Relaxed structures from a DFT study of these cases:
- P on Si's site with added H near the interface of HfO2/SiO2 on Si(001)
- P on Si's site near the interface of HfO2/SiO2 on Si(001)

They can include metastable forms and reference structures, such as a clean host or a free molecule. Learned potentials proposed many of the starting structures, and made any amorphous part.

A periodic cell (H4Hf33O130PSi121, net moment 1 μB), relaxed in r2SCAN:
289
Lattice="10.8885 0 0 0 10.8885 0 1.0762 -0.3654 37.9438" pbc="T T T"
O 2.829 2.731 0.117
O 8.289 8.118 0.17
Si 9.439 9.267 0.238
Si 4.01 3.853 0.264
Si 1.568 1.733 0.393
Si 1.978 7.042 0.351
Si 4.074 9.385 0.385
Si 7.489 1.797 0.541
Si 7.177 6.971 0.469
Si 9.157 3.578 0.576
Si 0.215 8.141 1.513
Si 2.798 0.048 1.582
Si 5.648 2.775 1.622
Si 8.458 0.018 1.687
Si 3.002 5.46 1.695
Si 5.604 8.194 1.71
Si 0.074 2.763 1.826
Si 8.281 5.383 1.767
Si 4.242 1.375 2.944
Si 1.531 4.157 3.042
Si 9.754 6.792 2.968
Si 1.499 9.527 2.966
Si 7.003 9.572 3.015
Si 6.894 4.102 3.124
Si 4.312 6.804 3.097
Si 9.754 1.294 3.165
Si 2.896 2.734 4.344
Si 8.371 8.164 4.337
Si 5.596 0.024 4.352
Si 8.311 2.704 4.404
Si 0.18 5.486 4.411
Si 2.878 8.185 4.354
Si 5.61 5.463 4.501
Si 0.224 10.83 4.46
Si 6.945 1.363 5.749
Si 9.69 4.088 5.738
Si 4.247 9.54 5.73
Si 1.571 1.368 5.753
Si 4.215 4.078 5.771
Si 1.532 6.844 5.752
Si 7.02 6.834 5.768
Si 9.7 9.495 5.766
Si 2.911 0.012 7.127
Si 8.325 -0.003 7.079
Si 5.596 2.724 7.109
Si 11.053 2.716 7.088
Si 8.35 5.447 7.126
Si 2.868 5.466 7.102
Si 5.624 8.188 7.101
Si 11.057 8.155 7.136
Si 1.498 4.106 8.441
Si 4.271 1.369 8.492
Si 9.681 1.351 8.452
Si 6.962 4.077 8.464
Si 4.255 6.807 8.454
Si 9.695 6.805 8.504
Si 1.531 9.527 8.475
Si 6.987 9.55 8.464
Si 5.653 0.014 9.84
Si 11.011 -0.036 9.818
Si 8.308 2.7 9.821
Si 2.878 2.768 9.776
Si 5.608 5.443 9.818
Si 11.035 5.426 9.844
Si 2.914 8.176 9.825
Si 8.327 8.191 9.842
Si 1.513 1.371 11.058
Si 4.225 4.106 11.178
Si 9.629 4.076 11.18
Si 1.517 6.817 11.157
Si 6.944 6.832 11.173
Si 4.319 9.522 11.178
Si 6.984 1.355 11.255
Si 9.655 9.528 11.271
Si 2.931 0.069 12.379
Si 11.018 2.656 12.422
Si 5.572 2.734 12.545
Si 2.895 5.518 12.527
Si 8.294 5.5 12.535
Si 11.059 8.133 12.571
Si 5.644 8.157 12.626
Si 8.268 -0.046 12.705
Si 1.526 4.024 13.677
Si 1.668 9.536 13.713
Si 4.263 1.291 13.894
Si 9.795 1.268 13.91
Si 6.749 4.306 13.854
Si 9.699 6.756 13.963
Si 4.196 6.881 14.008
Si 6.973 9.416 14.17
Si 2.611 2.484 15.034
O 7.583 3.466 14.971
Si 0.565 0.121 15.114
P 5.037 5.128 15.136
Si 10.981 5.143 15.096
Si 3.257 8.737 15.232
Si 5.071 10.372 15.221
Si 8.966 2.779 15.444
Si 8.229 7.799 15.47
O 1.558 1.34 15.551
O 10.03 3.976 15.804
H 0.907 5.84 16.119
O 2.98 3.253 16.405
O 11.175 10.232 16.533
H 5.33 -0.063 16.619
O 5.553 5.644 16.633
O 2.464 8.651 16.699
O 8.561 1.993 16.808
O 8.853 8.022 16.996
Si 1.273 9.407 17.538
O 6.705 3.616 17.772
Si 2.711 3.43 17.971
Si 5.555 4.731 17.999
O 10.134 5.941 18.024
Si 8.024 2.741 18.141
O 1.215 4.069 18.195
Si 9.799 7.513 18.231
O 11.198 8.328 18.266
O 4.036 4.293 18.415
O 1.984 10.363 18.638
O 2.833 1.999 18.696
O 9.356 3.529 18.679
Si 10.635 4.564 18.743
O 7.413 1.676 19.171
O 6.104 5.602 19.247
Si 2.142 0.818 19.544
O 9.009 7.731 19.659
O 0.65 1.363 19.91
O 6.718 10.115 20.005
Si 7.601 0.571 20.316
O 10.838 4.876 20.305
O 9.211 0.303 20.364
Si 6.432 5.227 20.791
O 2.978 0.552 20.896
Si 10.447 1.077 21.042
O 7.865 4.571 21.118
Si 9.216 8.01 21.248
Hf 6.023 8.844 21.332
O 5.3 4.205 21.389
O 6.399 6.698 21.497
O 10.379 8.987 21.589
O 3.26 5.777 21.66
O 7.221 1.142 21.764
Hf 9.756 4.497 21.846
O 10.059 2.448 21.897
O 4.17 8.251 21.882
O 9.354 6.612 22.117
O 1.57 7.728 22.142
O 7.875 8.594 22.075
O 2.901 3.146 22.156
Si 3.916 4.388 22.179
O 11.073 0.308 22.327
Si 3.031 7.207 22.366
O 5.392 10.311 22.605
Hf 3.195 1.046 22.803
Hf 0.712 9.258 23.124
O 11.32 4.831 23.168
Hf 7.597 6.651 23.336
O 2.602 9.972 23.308
Hf 6.61 0.84 23.609
O 4.948 1.979 23.61
O 1.624 1.833 23.731
O 3.865 4.621 23.838
O 6.489 5.023 23.816
Hf 10.461 1.561 23.951
O 8.882 4.88 23.959
O 3.358 7.224 24.044
O 5.892 7.628 24.038
O 8.441 2.007 24.052
Hf 4.448 9.203 24.139
Hf 1.877 3.843 24.181
Hf 10.446 6.053 24.74
O 11.479 7.845 24.657
O 10.647 10.621 24.728
O 8.737 7.465 24.797
O 6.236 10.136 24.927
Hf 7.527 3.626 25.018
Hf 5.056 5.936 24.982
O 3.742 0.353 25.066
O 11.026 3.081 25.26
O 1.395 5.494 25.479
O 6.607 1.672 25.591
Hf 4.565 2.212 25.745
O 2.741 3.026 25.905
O 5.607 4.024 25.925
Hf 2.169 7.33 26.011
O 3.728 8.783 26.039
O 6.711 6.279 26.323
O 3.774 6.034 26.505
O 8.614 9.782 26.536
O 9.802 6.005 26.613
Hf 6.827 -0.243 26.794
O 1.468 0.787 26.843
Hf 8.306 7.595 26.791
Hf 10.532 10.437 26.785
O 8.01 3.769 26.914
O 1.287 9.13 26.868
Hf 3.029 10.484 26.909
O 9.937 1.467 27.04
Hf 0.947 2.725 27.157
O 4.704 0.888 27.367
O 6.51 8.808 27.57
Hf 6.517 4.921 27.889
O 9.978 7.949 28.028
O 1.958 6.916 28.071
O 7.283 1.132 28.221
O 10.402 3.923 28.206
O 2.249 3.795 28.319
Hf 8.887 2.506 28.384
O 4.913 3.66 28.433
Hf 3.382 5.477 28.488
O 8.027 6.178 28.548
Hf 9.959 5.861 28.754
O 5.228 6.383 28.85
O 2.773 9.731 28.868
O 10.625 10.343 28.868
Hf 0.838 8.52 28.976
Hf 5.605 1.886 29.209
O 0.928 1.871 29.342
O 7.3 3.476 29.406
Hf 5.764 8.322 29.394
O 5.415 10.481 29.66
O 3.733 1.512 29.899
O 11.078 6.94 30.113
Hf 2.357 2.972 30.199
O 9.288 1.896 30.279
O 2.913 5.114 30.376
O 7.378 8.193 30.371
Hf 3.612 10.367 30.52
Hf 10.9 0.495 30.582
O 9.531 4.679 30.733
O 4.398 8.471 30.888
O 0.915 9.368 30.883
O 5.846 2.513 31.237
Hf 7.926 3.253 31.395
O 1.941 0.864 31.597
O 1.047 3.696 31.643
Si 7.705 8.402 31.939
Si 10.57 4.512 31.95
O 3.491 3.381 32.07
O 7.062 4.936 32.064
Hf 11.158 7.872 32.133
O 9.165 7.84 32.201
O 9.874 0.093 32.269
O 2.386 7.218 32.253
O 7.455 9.952 32.299
Si 4.822 2.602 32.508
Hf 2.506 5.19 32.45
O 7.799 1.707 32.618
O 11.228 5.819 32.62
O 3.203 9.841 32.694
O 6.491 7.593 32.757
Si 8.4 0.247 32.91
O 4.253 1.117 32.878
O 4.711 5.946 32.934
Si 2.738 0.478 32.986
O 9.744 3.598 33.049
Hf 4.045 7.956 32.956
Si 6.361 5.939 33.083
O 5.429 3.321 33.84
O 11.183 8.726 33.922
O 1.907 0.778 34.301
O 2.423 5.197 34.411
O 8.246 0.065 34.533
O 7.167 5.83 34.496
Si 9.962 3.44 34.712
O 3.399 7.615 34.811
O 11.488 2.885 35.048
O 8.765 2.513 35.237
O 9.238 7.465 35.225
O 3.466 2.538 35.313
O 9.62 4.914 35.266
Si 10.734 8.139 35.348
Si 1.934 1.958 35.425
Si 5.093 2.797 35.364
Si 2.421 6.451 35.429
Si 7.79 1.242 35.54
O 6.177 1.568 35.508
Si 8.466 6.059 35.457
O 11.802 6.981 35.715
O 5.415 3.806 36.605
O 10.782 9.223 36.587
O 1.833 1.269 36.888
O 2.841 5.877 36.892
O 8.136 0.779 37.039
O 7.84 5.99 36.954
H 5.797 9.59 37.116
H 10.721 3.632 37.19
O 4.066 7.883 37.857

A periodic cell (H4Hf33O130PSi121, charge +1), relaxed in r2SCAN:
289
Lattice="10.8885 0 0 0 10.8885 0 1.0762 -0.3654 37.9438" pbc="T T T"
O 2.921 2.633 0.128
O 8.391 8.018 0.198
Si 4.083 3.777 0.266
Si 2.06 6.967 0.343
Si 9.516 9.192 0.25
Si 1.643 1.653 0.385
Si 4.177 9.294 0.397
Si 7.565 1.718 0.529
Si 7.259 6.889 0.48
Si 9.247 3.49 0.579
Si 0.308 8.066 1.518
Si 5.736 2.698 1.624
Si 2.888 10.849 1.577
Si 3.082 5.375 1.695
Si 5.7 8.104 1.735
Si 8.536 10.827 1.688
Si 0.164 2.674 1.837
Si 8.372 5.293 1.77
Si 4.342 1.279 2.941
Si 1.632 4.059 3.05
Si 9.858 6.697 2.967
Si 1.609 9.431 2.974
Si 7.108 9.479 3.028
Si 7 4.004 3.131
Si 4.419 6.691 3.105
Si 9.852 1.194 3.168
Si 8.481 8.066 4.344
Si 3.004 2.633 4.35
Si 8.421 2.606 4.411
Si 0.287 5.391 4.414
Si 2.995 8.077 4.354
Si 5.701 10.816 4.357
Si 5.725 5.354 4.519
Si 0.331 10.732 4.467
Si 9.814 3.98 5.742
Si 4.373 9.421 5.729
Si 1.689 1.259 5.764
Si 7.064 1.255 5.753
Si 4.338 3.955 5.785
Si 1.661 6.729 5.753
Si 7.147 6.725 5.783
Si 9.82 9.385 5.775
Si 0.289 2.614 7.102
Si 5.717 2.592 7.128
Si 2.995 5.346 7.113
Si 8.497 5.341 7.142
Si 0.312 8.048 7.133
Si 5.75 8.076 7.116
Si 3.033 10.769 7.122
Si 8.449 10.782 7.085
Si 4.403 1.195 8.502
Si 9.811 1.241 8.46
Si 1.65 3.975 8.467
Si 7.092 3.967 8.451
Si 4.366 6.7 8.467
Si 9.89 6.682 8.512
Si 1.656 9.416 8.491
Si 7.133 9.43 8.473
Si 3.003 2.574 9.781
Si 8.436 2.596 9.814
Si 5.737 5.33 9.801
Si 8.541 8.098 9.81
Si 11.155 10.755 9.839
Si 0.356 5.322 9.898
Si 3.021 8.058 9.861
Si 5.775 10.725 9.884
Si 1.667 1.203 11.143
Si 4.39 3.898 11.118
Si 7.166 6.715 11.066
Si 7.132 1.216 11.228
Si 9.819 3.936 11.153
Si 1.708 6.716 11.295
Si 4.425 9.338 11.256
Si 9.856 9.409 11.295
Si 8.477 5.388 12.444
Si 3.066 -0.099 12.519
Si 11.15 2.538 12.463
Si 5.733 2.583 12.538
Si 3.133 5.268 12.543
Si 5.87 7.935 12.588
Si 11.21 8.048 12.714
Si 8.429 10.75 12.657
Si 1.567 3.994 13.743
Si 6.957 4.178 13.733
P 5.048 6.012 13.703
Si 4.342 1.301 13.949
Si 9.795 1.267 13.965
Si 9.641 6.745 13.988
Si 1.847 9.402 13.957
Si 7.025 9.441 14.096
Si 2.67 2.501 15.109
Si 10.912 5.147 15.074
Si 0.624 0.116 15.245
Si 8.612 2.999 15.178
Si 5.241 10.493 15.3
Si 8.088 7.866 15.516
O 1.647 1.33 15.608
O 9.812 4.026 15.631
Si 3.518 8.814 15.668
Si 5.04 6.893 15.787
O 6.663 7.133 15.941
H 0.818 5.756 16.162
O 7.977 2.297 16.498
O 3.043 3.331 16.452
H 5.772 0.082 16.609
O 11.204 10.304 16.687
O 4.675 5.833 16.937
O 8.862 8.116 16.937
O 2.595 8.901 17.033
O 6.329 3.858 17.677
Si 1.236 9.466 17.753
O 9.98 5.962 17.943
Si 7.648 2.929 17.972
Si 2.504 3.401 17.99
O 0.964 3.98 18.042
Si 5.129 4.853 18.154
Si 9.733 7.541 18.203
O 11.181 8.259 18.253
O 9.07 3.592 18.438
O 2.59 1.915 18.593
Si 10.405 4.538 18.623
O 3.712 4.25 18.693
O 7.143 1.817 19.014
O 1.733 10.351 18.99
O 5.832 5.698 19.329
O 8.926 7.804 19.606
Si 1.967 0.909 19.689
O 11.395 1.542 20.022
O 6.562 10.292 19.984
O 10.639 4.799 20.183
O 9.002 0.573 20.315
Si 7.381 0.8 20.261
Si 6.312 5.349 20.841
O 2.877 0.759 20.997
Si 10.243 1.242 21.09
O 7.768 4.709 21.079
Si 9.146 8.135 21.194
Hf 5.937 9.003 21.33
O 5.222 4.306 21.469
O 6.319 6.843 21.497
O 10.335 9.101 21.47
O 3.196 5.911 21.639
O 6.986 1.385 21.7
Hf 9.661 4.632 21.839
O 4.091 8.394 21.874
O 9.905 2.6 21.973
O 7.815 8.743 22.018
O 9.279 6.747 22.081
O 1.496 7.865 22.108
O 2.796 3.295 22.23
Si 3.824 4.529 22.217
Si 2.953 7.34 22.345
O 10.8 0.406 22.362
O 5.29 10.458 22.598
Hf 3.128 1.202 22.919
O 11.242 4.961 23.143
Hf 11.498 9.379 23.087
Hf 7.522 6.804 23.318
O 2.49 10.105 23.336
Hf 6.476 1.006 23.6
O 1.479 1.933 23.723
O 4.862 2.156 23.681
O 6.412 5.187 23.778
O 3.757 4.806 23.855
O 8.798 4.986 23.932
Hf 10.337 1.666 24.007
O 8.309 2.107 24.045
O 3.271 7.367 24.024
O 5.819 7.77 24.032
Hf 4.361 9.335 24.129
Hf 1.796 3.948 24.18
O 11.39 7.939 24.607
O 10.578 -0.179 24.742
Hf 10.361 6.141 24.736
O 8.668 7.552 24.8
O 6.169 10.246 24.888
Hf 7.43 3.748 24.973
Hf 4.983 6.077 24.971
O 3.677 0.485 25.106
O 10.943 3.22 25.272
O 1.318 5.603 25.47
O 6.511 1.764 25.635
O 5.543 4.171 25.848
O 2.672 3.11 25.883
Hf 4.544 2.345 26.006
Hf 2.076 7.438 25.955
O 3.656 8.86 26.022
O 6.646 6.341 26.322
O 3.686 6.139 26.5
O 8.552 9.811 26.538
O 9.737 6.084 26.619
Hf 6.735 -0.215 26.768
Hf 8.233 7.648 26.803
Hf 10.449 10.513 26.775
O 1.414 0.866 26.863
O 7.95 3.818 26.874
O 1.186 9.191 26.859
Hf 2.959 10.534 26.91
O 9.884 1.552 26.988
Hf 0.899 2.802 27.14
O 4.722 0.726 27.412
O 6.44 8.829 27.577
Hf 6.43 4.904 27.829
O 1.83 6.999 28.049
O 4.977 3.3 28.071
O 9.861 7.988 28.098
O 7.305 1.099 28.218
O 10.351 3.982 28.205
O 2.257 3.847 28.303
Hf 8.826 2.557 28.357
Hf 3.205 5.62 28.461
O 7.929 6.173 28.539
Hf 9.867 5.907 28.771
O 5.133 6.312 28.83
O 2.701 9.748 28.863
O 10.556 10.413 28.867
Hf 11.619 8.582 28.982
Hf 5.624 1.758 29.238
O 0.898 1.934 29.343
O 7.224 3.489 29.39
Hf 5.724 8.274 29.39
O 5.4 10.456 29.723
O 3.704 1.5 29.884
O 11.033 6.965 30.121
Hf 2.355 2.991 30.185
O 9.245 1.946 30.256
O 2.927 5.12 30.367
O 7.324 8.153 30.388
Hf 3.561 10.354 30.512
Hf 10.862 0.554 30.576
O 9.486 4.702 30.75
O 4.337 8.432 30.854
O 11.738 9.401 30.886
O 5.805 2.53 31.229
Hf 7.882 3.276 31.377
O 1.919 0.874 31.598
O 1.029 3.726 31.611
Si 10.544 4.519 31.949
Si 7.671 8.416 31.944
O 3.461 3.382 32.081
O 7.046 4.957 32.076
Hf 11.128 7.882 32.132
O 9.136 7.87 32.216
O 9.847 0.139 32.258
O 2.358 7.221 32.255
O 7.429 9.977 32.261
Hf 2.476 5.195 32.439
Si 4.798 2.607 32.513
O 7.762 1.731 32.61
O 11.2 5.826 32.624
O 3.188 9.841 32.673
O 6.467 7.618 32.79
Si 8.368 0.269 32.888
O 4.238 1.12 32.885
O 4.701 5.953 32.942
Si 2.725 0.48 32.978
Hf 4.025 7.953 32.95
O 9.759 3.578 33.054
Si 6.349 5.956 33.102
O 5.424 3.311 33.845
O 11.187 8.707 33.937
O 1.914 0.759 34.31
O 2.421 5.179 34.401
O 8.232 0.054 34.508
O 7.17 5.834 34.511
Si 9.98 3.416 34.71
O 3.394 7.604 34.811
O 11.504 2.861 35.069
O 8.79 2.484 35.25
O 3.481 2.523 35.335
O 9.632 4.888 35.271
O 9.252 7.443 35.251
Si 1.952 1.934 35.435
Si 5.109 2.776 35.366
Si 2.433 6.425 35.425
Si 10.753 8.107 35.358
Si 7.808 1.218 35.539
O 6.196 1.551 35.519
Si 8.48 6.033 35.462
O 11.816 6.946 35.735
O 5.45 3.773 36.617
O 10.82 9.184 36.608
O 1.879 1.226 36.898
O 2.88 5.835 36.88
O 8.175 0.727 37.03
O 7.876 5.941 36.972
H 5.918 9.495 37.138
H 10.819 3.561 37.203
O 4.178 7.787 37.868

A periodic cell (H4Hf33O130PSi121, charge -1), relaxed in r2SCAN:
289
Lattice="10.8885 0 0 0 10.8885 0 1.0762 -0.3654 37.9438" pbc="T T T"
O 2.915 2.649 0.105
O 8.384 8.033 0.173
Si 4.076 3.793 0.283
Si 9.506 9.211 0.265
Si 1.639 1.673 0.403
Si 2.048 6.99 0.365
Si 4.161 9.314 0.415
Si 7.248 6.913 0.495
Si 7.551 1.738 0.557
Si 9.231 3.509 0.599
Si 0.295 8.086 1.539
Si 5.722 2.716 1.648
Si 2.877 10.868 1.6
Si 3.068 5.393 1.708
Si 5.689 8.127 1.748
Si 8.524 10.842 1.704
Si 0.155 2.695 1.848
Si 8.358 5.315 1.786
Si 4.329 1.298 2.968
Si 9.843 6.715 2.99
Si 1.597 9.451 2.999
Si 7.095 9.498 3.05
Si 1.62 4.078 3.07
Si 4.406 6.712 3.117
Si 9.845 1.212 3.183
Si 6.992 4.022 3.156
Si 8.416 2.619 4.436
Si 2.99 2.655 4.375
Si 0.274 5.407 4.439
Si 2.985 8.095 4.379
Si 8.465 8.085 4.368
Si 5.691 10.835 4.384
Si 5.709 5.377 4.532
Si 0.318 10.754 4.49
Si 1.674 1.282 5.79
Si 7.054 1.272 5.784
Si 4.323 3.984 5.804
Si 9.804 3.996 5.776
Si 1.647 6.748 5.779
Si 7.122 6.746 5.802
Si 4.36 9.443 5.759
Si 9.804 9.407 5.796
Si 0.287 2.633 7.144
Si 5.706 2.627 7.144
Si 2.983 5.366 7.143
Si 3.021 10.797 7.149
Si 8.435 10.79 7.123
Si 8.466 5.358 7.156
Si 0.29 8.066 7.152
Si 5.734 8.095 7.15
Si 4.406 1.229 8.517
Si 9.801 1.253 8.494
Si 1.663 3.986 8.514
Si 7.076 3.988 8.489
Si 4.357 6.712 8.504
Si 9.861 6.688 8.518
Si 1.642 9.433 8.505
Si 7.129 9.428 8.522
Si 3.045 2.606 9.841
Si 8.423 2.614 9.843
Si 0.309 5.327 9.89
Si 5.724 5.35 9.852
Si 2.996 8.082 9.878
Si 8.521 8.067 9.866
Si 5.783 10.778 9.89
Si 11.146 10.761 9.864
Si 1.651 1.237 11.15
Si 4.409 3.948 11.225
Si 9.762 3.99 11.187
Si 7.13 6.709 11.163
Si 4.401 9.425 11.227
Si 7.09 1.283 11.275
Si 1.611 6.747 11.266
Si 9.827 9.422 11.322
Si 11.125 2.559 12.446
Si 3.053 -0.065 12.517
Si 3.05 5.37 12.505
Si 8.384 5.303 12.558
Si 5.784 8.02 12.552
Si 8.416 -0.108 12.658
Si 5.824 2.686 12.674
Si 11.174 8.055 12.741
P 4.926 6.141 13.563
Si 1.575 3.999 13.708
Si 4.378 1.304 13.933
Si 9.902 1.175 13.962
Si 9.629 6.686 14.001
Si 1.914 9.349 13.952
Si 7.089 4.096 14.097
Si 7.015 9.446 14.072
Si 2.685 2.481 15.054
Si 10.936 5.096 15.085
Si 0.708 0.054 15.176
Si 8.783 2.862 15.153
Si 5.236 10.478 15.295
Si 8.065 7.829 15.47
O 1.674 1.31 15.591
O 9.947 3.923 15.724
Si 5.018 6.856 15.692
Si 3.535 8.77 15.668
O 6.621 7.155 15.91
H 0.86 5.743 16.145
O 3.04 3.324 16.411
O 8.118 2.184 16.517
H 5.765 0.084 16.602
O 11.218 10.279 16.64
O 4.712 5.761 16.857
O 8.817 8.081 16.933
O 2.6 8.871 17.048
O 6.377 3.78 17.675
Si 1.224 9.437 17.702
Si 7.71 2.861 17.919
Si 2.532 3.383 17.94
O 9.983 5.937 17.948
O 1 3.968 18.074
Si 5.17 4.797 18.067
Si 9.715 7.518 18.162
O 11.152 8.252 18.244
O 9.09 3.556 18.486
O 2.605 1.889 18.55
Si 10.422 4.509 18.594
O 3.759 4.202 18.654
O 7.193 1.763 18.996
O 1.689 10.323 18.973
O 5.847 5.641 19.287
Si 1.96 0.884 19.616
O 8.927 7.761 19.605
O 11.41 1.544 20.004
O 6.588 10.24 19.974
Si 7.414 0.75 20.223
O 10.642 4.781 20.176
O 9.03 0.501 20.331
Si 6.298 5.293 20.795
O 2.878 0.726 20.934
Si 10.27 1.206 21.066
O 7.754 4.676 21.107
Si 9.139 8.081 21.181
Hf 5.94 8.933 21.278
O 5.216 4.257 21.456
O 6.288 6.776 21.49
O 10.304 9.06 21.514
O 7.009 1.337 21.67
O 3.193 5.871 21.655
Hf 9.659 4.59 21.798
O 4.091 8.353 21.903
O 9.912 2.553 21.964
O 7.794 8.669 22.007
O 9.282 6.699 22.087
O 1.487 7.811 22.127
O 2.779 3.261 22.207
Si 3.822 4.481 22.203
O 10.858 0.38 22.339
Si 2.948 7.298 22.358
O 5.338 10.382 22.573
Hf 3.087 1.147 22.835
O 11.23 4.928 23.134
Hf 11.494 9.341 23.088
Hf 7.509 6.724 23.296
O 2.493 10.064 23.292
Hf 6.509 0.952 23.548
O 4.847 2.078 23.616
O 1.489 1.905 23.718
O 6.402 5.107 23.814
O 3.766 4.728 23.857
O 8.79 4.957 23.946
Hf 10.343 1.634 23.975
O 8.323 2.068 24.037
O 3.271 7.315 24.036
O 5.818 7.705 24.043
Hf 4.373 9.282 24.101
Hf 1.773 3.925 24.163
O 11.388 7.928 24.629
O 10.572 -0.204 24.733
Hf 10.356 6.131 24.71
O 8.646 7.534 24.775
O 6.155 10.231 24.888
Hf 7.438 3.707 25.007
Hf 4.983 6.023 24.984
O 3.654 0.434 25.053
O 10.932 3.177 25.261
O 1.309 5.58 25.454
O 6.512 1.751 25.575
Hf 4.489 2.286 25.755
O 2.653 3.093 25.881
O 5.526 4.104 25.925
Hf 2.088 7.407 25.981
O 3.658 8.857 26.012
O 6.643 6.34 26.331
O 3.69 6.113 26.497
O 8.543 9.839 26.52
O 9.726 6.076 26.595
Hf 6.752 -0.18 26.753
O 1.401 0.848 26.84
Hf 8.235 7.654 26.773
Hf 10.463 10.49 26.776
O 7.939 3.825 26.903
O 1.218 9.189 26.859
Hf 2.964 10.544 26.898
O 9.872 1.525 27.016
Hf 0.884 2.788 27.141
O 4.641 0.93 27.357
O 6.439 8.873 27.552
Hf 6.452 4.97 27.89
O 9.909 8.01 28.024
O 1.88 6.975 28.057
O 7.225 1.185 28.192
O 10.337 3.98 28.193
O 2.192 3.859 28.302
Hf 8.825 2.558 28.369
O 4.86 3.689 28.427
Hf 3.306 5.551 28.472
O 7.965 6.227 28.55
Hf 9.898 5.92 28.738
O 5.163 6.435 28.837
O 2.72 9.778 28.856
O 10.574 10.4 28.865
Hf 11.663 8.573 28.968
Hf 5.559 1.923 29.207
O 0.889 1.931 29.34
O 7.253 3.525 29.404
Hf 5.725 8.372 29.384
O 5.369 10.525 29.658
O 3.687 1.549 29.891
O 11.02 6.987 30.102
Hf 2.331 3.026 30.18
O 9.24 1.932 30.259
O 2.874 5.163 30.365
O 7.336 8.232 30.368
Hf 3.562 10.401 30.513
Hf 10.866 0.547 30.573
O 9.502 4.703 30.745
O 4.361 8.507 30.878
O 0.879 9.406 30.877
O 5.821 2.535 31.234
Hf 7.897 3.285 31.392
O 1.908 0.89 31.598
O 1.031 3.729 31.638
Si 7.677 8.443 31.933
Si 10.549 4.535 31.956
O 3.482 3.424 32.054
O 7.045 4.967 32.075
Hf 11.133 7.906 32.134
O 9.141 7.89 32.194
O 9.85 0.132 32.258
O 2.365 7.248 32.251
O 7.427 9.995 32.287
Hf 2.485 5.22 32.448
Si 4.8 2.631 32.509
O 7.781 1.744 32.621
O 11.207 5.85 32.612
O 3.175 9.867 32.688
O 6.476 7.63 32.765
Si 8.378 0.281 32.906
O 4.222 1.146 32.864
O 4.703 5.98 32.937
Si 2.711 0.504 32.983
Hf 4.024 7.984 32.958
O 9.751 3.608 33.061
Si 6.352 5.974 33.097
O 5.42 3.327 33.845
O 11.174 8.73 33.932
O 1.898 0.79 34.309
O 2.425 5.208 34.403
O 8.249 0.076 34.523
O 7.167 5.859 34.506
Si 9.975 3.443 34.726
O 3.391 7.628 34.81
O 11.501 2.889 35.066
O 8.781 2.511 35.249
O 9.243 7.468 35.236
O 3.477 2.542 35.319
O 9.625 4.918 35.271
Si 1.948 1.957 35.448
Si 5.106 2.793 35.375
Si 2.43 6.451 35.438
Si 10.743 8.133 35.364
O 6.194 1.563 35.503
Si 8.471 6.061 35.474
Si 7.807 1.239 35.555
O 11.807 6.966 35.712
O 5.451 3.786 36.619
O 10.818 9.203 36.61
O 1.877 1.246 36.9
O 2.868 5.864 36.886
O 8.168 0.756 37.041
O 7.863 5.969 36.973
H 5.893 9.515 37.147
H 10.781 3.564 37.208
O 4.165 7.808 37.868
